Relaxed structures from a DFT study of the etch step (*Si)3Si(CH3) + HBr(g) → (*Si)2SiBr(CH3) + *SiH (HBr breaking the Si-Si back bond) on Si(111), with one CH3 on each top Si atom

They can include metastable forms, forms that only their symmetry keeps from distorting, and reference structures, such as a clean host or a free molecule. Many lattices were held, and may come from another functional. Learned potentials proposed many of the starting structures, and made any amorphous part.

A slab (1 Br, 9 C, 37 H and 54 Si atoms), relaxed in r2SCAN+rVV10 with the first 27 atoms held:
101
Lattice="11.531 0 0 -5.7655 9.9861 0 0 0 27.5" pbc="T T F"
H 1.919 1.111 6
H 5.762 1.111 6
H 9.606 1.111 6
H -0.003 4.44 6
H 3.841 4.44 6
H 7.684 4.44 6
H -1.925 7.769 6
H 1.919 7.769 6
H 5.762 7.769 6
Si 1.922 1.11 7.495
Si 5.765 1.11 7.495
Si 9.609 1.11 7.495
Si 0 4.438 7.495
Si 3.844 4.438 7.495
Si 7.687 4.438 7.495
Si -1.922 7.767 7.495
Si 1.922 7.767 7.495
Si 5.766 7.767 7.495
Si 0 0 8.28
Si 3.844 0 8.28
Si 7.687 0 8.28
Si -1.922 3.329 8.28
Si 1.922 3.329 8.28
Si 5.766 3.329 8.28
Si -3.844 6.657 8.28
Si 0 6.657 8.28
Si 3.844 6.657 8.28
Si 0 0.001 10.626
Si 3.843 0 10.627
Si 7.687 0.001 10.628
Si -1.922 3.329 10.628
Si 1.921 3.329 10.627
Si 5.766 3.329 10.628
Si -3.843 6.658 10.627
Si -0.002 6.659 10.627
Si 3.843 6.659 10.627
Si 0 2.219 11.412
Si 3.844 2.219 11.409
Si 7.688 2.22 11.412
Si -1.922 5.548 11.413
Si 1.921 5.549 11.408
Si 5.766 5.549 11.409
Si -3.844 8.877 11.412
Si 0 8.878 11.412
Si 3.845 8.878 11.411
Si 0 2.22 13.761
Si 3.844 2.214 13.756
Si 7.688 2.22 13.76
Si -1.92 5.549 13.762
Si 1.92 5.55 13.755
Si 5.772 5.552 13.758
Si -3.843 8.876 13.762
Si -0.001 8.878 13.759
Si 3.844 8.878 13.759
Si 3.847 4.438 14.525
Si 1.922 7.769 14.547
Si 1.922 1.11 14.551
Si 5.768 1.11 14.55
Si 9.61 1.11 14.551
Si 0.002 4.438 14.553
Si 7.69 4.439 14.551
Si -1.92 7.767 14.552
Si 5.765 7.77 14.552
C 3.824 4.437 16.435
C 1.922 1.108 16.457
C 5.763 1.116 16.456
C 9.61 1.114 16.457
C 0.003 4.441 16.459
C 7.687 4.443 16.457
C -1.917 7.77 16.458
C 1.923 7.774 16.45
C 5.763 7.767 16.458
H 2.525 0.285 16.848
H 0.907 0.996 16.848
H 4.748 1.005 16.846
H 8.595 1.005 16.849
H 10.022 2.047 16.847
H 6.173 2.052 16.845
H 4.439 3.631 16.844
H 2.795 4.294 16.777
H 6.672 4.333 16.847
H 4.198 5.389 16.824
H 8.096 5.378 16.848
H 6.363 6.941 16.85
H 2.539 6.963 16.847
H 0.913 7.646 16.849
H -1.506 8.704 16.848
H 2.321 8.714 16.842
H 6.366 0.295 16.852
H 10.211 0.29 16.851
H 2.331 2.041 16.853
H 0.593 3.611 16.856
H 8.289 3.621 16.852
H -1.013 4.342 16.852
H 0.423 5.369 16.856
H -1.312 6.948 16.851
H -2.931 7.658 16.851
H 4.748 7.662 16.85
H 6.178 8.698 16.852
H 2.915 5.004 18.722
Br 2.174 5.537 19.818

A slab (1 Br, 9 C, 37 H and 54 Si atoms), relaxed in r2SCAN+rVV10 with the first 27 atoms held:
101
Lattice="11.531 0 0 -5.7655 9.9861 0 0 0 27.5" pbc="T T F"
H 1.919 1.111 6
H 5.762 1.111 6
H 9.606 1.111 6
H -0.003 4.44 6
H 3.841 4.44 6
H 7.684 4.44 6
H -1.925 7.769 6
H 1.919 7.769 6
H 5.762 7.769 6
Si 1.922 1.11 7.495
Si 5.765 1.11 7.495
Si 9.609 1.11 7.495
Si 0 4.438 7.495
Si 3.844 4.438 7.495
Si 7.687 4.438 7.495
Si -1.922 7.767 7.495
Si 1.922 7.767 7.495
Si 5.766 7.767 7.495
Si 0 0 8.28
Si 3.844 0 8.28
Si 7.687 0 8.28
Si -1.922 3.329 8.28
Si 1.922 3.329 8.28
Si 5.766 3.329 8.28
Si -3.844 6.657 8.28
Si 0 6.657 8.28
Si 3.844 6.657 8.28
Si 0 -0.001 10.627
Si -1.922 3.327 10.628
Si 1.922 3.327 10.628
Si 5.766 3.327 10.627
Si -3.843 6.657 10.627
Si -0.002 6.657 10.627
Si 3.844 6.657 10.627
Si -1.922 9.984 10.627
Si 1.922 9.985 10.628
Si 0.001 2.217 11.413
Si 3.845 2.216 11.41
Si 7.688 2.217 11.413
Si -1.922 5.546 11.413
Si 1.921 5.547 11.407
Si 5.767 5.547 11.409
Si -3.843 8.876 11.412
Si 0.001 8.876 11.412
Si 3.845 8.876 11.411
Si 0.003 2.217 13.762
Si 3.846 2.214 13.758
Si 7.689 2.216 13.761
Si -1.921 5.546 13.761
Si 1.92 5.549 13.754
Si 5.774 5.55 13.757
Si -3.84 8.878 13.761
Si 0 8.876 13.761
Si 3.845 8.876 13.76
Si 3.847 4.44 14.524
Si 1.924 7.765 14.548
Si 5.768 7.768 14.549
Si 1.925 1.109 14.556
Si 5.769 1.106 14.554
Si 9.612 1.107 14.552
Si 0.002 4.435 14.55
Si 7.691 4.434 14.552
Si -1.92 7.765 14.552
C 3.833 4.414 16.434
C 1.926 1.101 16.462
C 5.769 1.099 16.459
C 9.61 1.1 16.457
C 0.001 4.428 16.456
C 7.686 4.429 16.458
C -1.92 7.758 16.457
C 1.924 7.752 16.454
C 5.766 7.756 16.454
H 9.009 0.273 16.845
H -0.608 3.607 16.843
H 3.2 3.587 16.769
H 7.09 3.599 16.847
H 4.845 4.266 16.823
H 3.435 5.344 16.848
H -2.523 6.933 16.845
H 1.321 6.926 16.839
H 5.16 6.932 16.84
H -0.906 7.646 16.848
H 2.938 7.64 16.845
H 6.779 7.641 16.847
H 1.331 0.27 16.851
H 5.158 0.283 16.852
H 2.94 0.998 16.859
H 6.782 0.978 16.852
H 10.624 0.99 16.85
H 1.504 2.026 16.863
H 5.368 2.033 16.859
H 9.196 2.03 16.854
H 1.012 4.309 16.852
H 8.701 4.325 16.852
H -0.406 5.363 16.852
H 7.268 5.359 16.852
H -2.331 8.69 16.854
H 1.512 8.682 16.854
H 5.357 8.688 16.852
H 3.846 3.463 18.712
Br 3.852 2.577 19.83

A slab (1 Br, 9 C, 37 H and 54 Si atoms), relaxed in r2SCAN+rVV10 with the first 27 atoms held:
101
Lattice="11.531 0 0 -5.7655 9.9861 0 0 0 27.5" pbc="T T F"
H 1.919 1.111 6
H 5.762 1.111 6
H 9.606 1.111 6
H -0.003 4.44 6
H 3.841 4.44 6
H 7.684 4.44 6
H -1.925 7.769 6
H 1.919 7.769 6
H 5.762 7.769 6
Si 1.922 1.11 7.495
Si 5.765 1.11 7.495
Si 9.609 1.11 7.495
Si 0 4.438 7.495
Si 3.844 4.438 7.495
Si 7.687 4.438 7.495
Si -1.922 7.767 7.495
Si 1.922 7.767 7.495
Si 5.766 7.767 7.495
Si 0 0 8.28
Si 3.844 0 8.28
Si 7.687 0 8.28
Si -1.922 3.329 8.28
Si 1.922 3.329 8.28
Si 5.766 3.329 8.28
Si -3.844 6.657 8.28
Si 0 6.657 8.28
Si 3.844 6.657 8.28
Si 7.7 0.009 10.628
Si 11.518 0.015 10.627
Si -1.925 3.344 10.616
Si 1.936 3.331 10.638
Si 5.748 3.322 10.638
Si 0.027 6.632 10.645
Si 7.656 6.629 10.643
Si 3.845 6.669 10.649
Si -1.925 9.938 10.57
Si 3.839 2.139 11.345
Si -3.85 8.871 11.345
Si 0.002 8.874 11.348
Si -0.004 2.243 11.398
Si 7.691 2.236 11.399
Si -1.924 5.555 11.414
Si 1.965 5.54 11.498
Si 5.723 5.531 11.498
Si 3.847 8.885 11.456
Si 3.836 2.125 13.67
Si -0.01 2.284 13.738
Si 7.693 2.28 13.74
Si -3.806 8.956 13.66
Si -0.04 8.962 13.663
H 3.828 3.612 13.801
Si -1.924 5.584 13.761
Si 3.846 8.929 13.827
Si 5.779 5.649 13.888
Si 1.907 5.659 13.887
Si 1.883 1.15 14.516
Si 5.791 1.159 14.517
Si -1.921 7.82 14.497
Si 9.611 1.179 14.561
Si -0.007 4.488 14.593
Si 7.696 4.479 14.598
Si 1.824 7.914 14.554
Si 5.869 7.9 14.558
Si 3.84 5.237 15.203
C 1.655 1.081 16.397
C 5.955 1.11 16.404
C -1.911 7.785 16.396
C 6.286 7.991 16.423
C 1.468 8.072 16.425
C 9.643 1.153 16.47
C 7.726 4.401 16.498
C -0.038 4.507 16.491
H -4.337 8.571 16.545
H 0.764 0.499 16.622
Br 3.806 3.423 16.611
H 3.842 7.409 16.567
H 0.52 8.582 16.556
H 6.802 0.485 16.675
C 3.853 6.34 16.742
H 10.073 0.214 16.829
H 1.504 2.084 16.792
H 6.137 2.112 16.789
H 8.338 3.566 16.847
H 6.478 6.991 16.816
H -2.78 7.252 16.777
H -1.025 7.273 16.766
H -1.92 8.791 16.825
H 2.505 0.639 16.922
H 5.064 0.716 16.898
H 8.641 1.241 16.891
H 10.254 1.963 16.872
H -0.917 3.999 16.893
H 0.861 4.039 16.9
H 6.713 4.261 16.888
H 8.136 5.315 16.931
H -0.065 5.536 16.852
H 1.385 7.097 16.902
H 5.516 8.445 17.045
H 2.231 8.64 16.962
H 2.991 6.066 17.35
H 4.738 6.081 17.324

A slab (1 Br, 9 C, 37 H and 54 Si atoms), relaxed in r2SCAN+rVV10 with the first 27 atoms held:
101
Lattice="11.531 0 0 -5.7655 9.9861 0 0 0 27.5" pbc="T T F"
H 1.919 1.111 6
H 5.762 1.111 6
H 9.606 1.111 6
H -0.003 4.44 6
H 3.841 4.44 6
H 7.684 4.44 6
H -1.925 7.769 6
H 1.919 7.769 6
H 5.762 7.769 6
Si 1.922 1.11 7.495
Si 5.765 1.11 7.495
Si 9.609 1.11 7.495
Si 0 4.438 7.495
Si 3.844 4.438 7.495
Si 7.687 4.438 7.495
Si -1.922 7.767 7.495
Si 1.922 7.767 7.495
Si 5.766 7.767 7.495
Si 0 0 8.28
Si 3.844 0 8.28
Si 7.687 0 8.28
Si -1.922 3.329 8.28
Si 1.922 3.329 8.28
Si 5.766 3.329 8.28
Si -3.844 6.657 8.28
Si 0 6.657 8.28
Si 3.844 6.657 8.28
Si 0 0 10.626
Si 7.687 0 10.627
Si -1.922 3.329 10.627
Si 1.921 3.328 10.627
Si 5.766 3.328 10.627
Si -3.842 6.658 10.627
Si -0.001 6.658 10.627
Si 3.844 6.658 10.627
Si -1.922 9.985 10.627
Si 0 2.219 11.411
Si 3.844 2.218 11.407
Si 7.688 2.219 11.412
Si -1.921 5.547 11.412
Si 1.922 5.548 11.407
Si 5.767 5.548 11.409
Si -3.844 8.876 11.412
Si 0.001 8.877 11.412
Si 3.845 8.877 11.411
Si 0 2.218 13.76
Si 3.845 2.212 13.755
Si 7.688 2.217 13.76
Si -1.92 5.547 13.761
Si 1.92 5.548 13.754
Si 5.773 5.55 13.756
Si -3.844 8.876 13.761
Si 0 8.875 13.76
Si 3.844 8.874 13.759
Si 3.848 4.436 14.524
Si 1.922 7.765 14.549
Si 1.922 1.109 14.55
Si 5.767 1.107 14.551
Si 9.61 1.107 14.55
Si 0.002 4.436 14.552
Si 7.69 4.436 14.55
Si -1.921 7.766 14.551
Si 5.766 7.767 14.552
C 3.824 4.44 16.435
C 1.922 1.11 16.456
C 5.763 1.114 16.456
C 9.612 1.112 16.455
C 0.002 4.44 16.457
C 7.684 4.44 16.455
C -1.92 7.768 16.456
C 1.923 7.771 16.453
C 5.765 7.765 16.459
H 2.525 0.287 16.85
H 10.215 0.29 16.85
H 0.908 0.999 16.848
H 4.748 1.004 16.847
H 8.598 1.001 16.849
H 6.174 2.049 16.846
H 10.023 2.047 16.844
H 4.427 3.627 16.849
H 2.792 4.314 16.776
H 6.668 4.329 16.844
H 4.211 5.389 16.818
H 8.094 5.374 16.849
H -1.315 6.947 16.849
H -2.933 7.657 16.85
H -1.508 8.702 16.847
H 2.324 8.71 16.843
H 6.365 0.293 16.853
H 2.332 2.043 16.851
H 0.594 3.61 16.854
H 8.284 3.617 16.851
H -1.013 4.341 16.851
H 0.423 5.368 16.852
H 6.363 6.939 16.852
H 2.535 6.959 16.852
H 0.913 7.648 16.852
H 4.75 7.663 16.852
H 6.181 8.696 16.851
H 3.077 4.961 18.701
Br 2.407 5.48 19.849

A slab (1 Br, 9 C, 37 H and 54 Si atoms), relaxed in r2SCAN+rVV10 with the first 27 atoms held:
101
Lattice="11.531 0 0 -5.7655 9.9861 0 0 0 27.5" pbc="T T F"
H 1.919 1.111 6
H 5.762 1.111 6
H 9.606 1.111 6
H -0.003 4.44 6
H 3.841 4.44 6
H 7.684 4.44 6
H -1.925 7.769 6
H 1.919 7.769 6
H 5.762 7.769 6
Si 1.922 1.11 7.495
Si 5.765 1.11 7.495
Si 9.609 1.11 7.495
Si 0 4.438 7.495
Si 3.844 4.438 7.495
Si 7.687 4.438 7.495
Si -1.922 7.767 7.495
Si 1.922 7.767 7.495
Si 5.766 7.767 7.495
Si 0 0 8.28
Si 3.844 0 8.28
Si 7.687 0 8.28
Si -1.922 3.329 8.28
Si 1.922 3.329 8.28
Si 5.766 3.329 8.28
Si -3.844 6.657 8.28
Si 0 6.657 8.28
Si 3.844 6.657 8.28
Si 0 0.001 10.626
Si 3.843 -0.001 10.627
Si 7.687 0.001 10.627
Si -1.922 3.329 10.628
Si 1.921 3.329 10.627
Si 5.765 3.329 10.628
Si -3.843 6.658 10.627
Si -0.001 6.658 10.627
Si 3.844 6.658 10.627
Si 0 2.219 11.412
Si 3.844 2.218 11.409
Si 7.688 2.219 11.412
Si -1.921 5.548 11.412
Si 1.922 5.548 11.408
Si 5.767 5.548 11.409
Si -3.844 8.876 11.412
Si 0 8.878 11.411
Si 3.845 8.877 11.411
Si 0 2.219 13.76
Si 3.845 2.213 13.756
Si 7.688 2.218 13.76
Si -1.92 5.548 13.761
Si 1.921 5.548 13.755
Si 5.772 5.55 13.757
Si -3.844 8.876 13.76
Si -0.001 8.876 13.758
Si 3.844 8.877 13.759
Si 5.768 1.107 14.55
Si 3.848 4.436 14.528
Si 7.691 4.437 14.55
Si 1.922 7.767 14.545
Si 1.921 1.109 14.55
Si 9.61 1.109 14.551
Si 0.003 4.438 14.551
Si -1.922 7.767 14.55
Si 5.765 7.768 14.551
C 3.83 4.439 16.438
C 1.92 7.769 16.448
C 1.919 1.103 16.456
C 5.761 1.114 16.456
C 9.609 1.108 16.456
C 0.007 4.437 16.457
C 7.689 4.441 16.456
C -1.919 7.77 16.455
C 5.765 7.762 16.458
H 2.517 0.276 16.847
H 10.211 0.285 16.849
H 0.902 0.995 16.844
H 4.744 1.004 16.843
H 8.594 0.997 16.846
H 6.17 2.05 16.844
H 0.596 3.603 16.848
H 4.439 3.628 16.847
H 8.294 3.62 16.85
H 2.802 4.31 16.79
H 6.675 4.328 16.848
H 4.215 5.389 16.819
H 8.097 5.377 16.846
H -1.317 6.947 16.848
H 6.367 6.936 16.846
H 2.536 6.958 16.844
H 0.91 7.638 16.843
H -2.933 7.663 16.85
H -1.504 8.704 16.844
H 2.315 8.708 16.843
H 6.362 0.294 16.856
H 2.331 2.034 16.855
H 10.019 2.042 16.85
H -1.008 4.34 16.851
H 0.432 5.362 16.855
H 4.751 7.656 16.852
H 6.18 8.693 16.853
H 3.133 5.011 18.782
Br 2.319 5.531 19.831
